non-crystalline Ta3N5, reaction Ta-N + NH3 → Ta-NH2 + H-N of one molecule with one Ta-N bond, product, typical 2.06 Å bond, attacked Ta [5 N], leaving N [4 Ta, 100°, 112° and 134° to the bond]; r2SCAN+rVV10 (remark: a learned potential made the glass; other bonds change too; the attacked bond doesn't fully break); d(Ta–N) between the attacked and leaving atoms 2.12 Å; interatomic distance from the attacked Ta center to the N of the reacting molecule 2.56 Å; N–H distance (N from the molecule, H the transferred atom) 3.39 Å; internuclear distance r from the migrating H to the leaving-group N 1.04 Å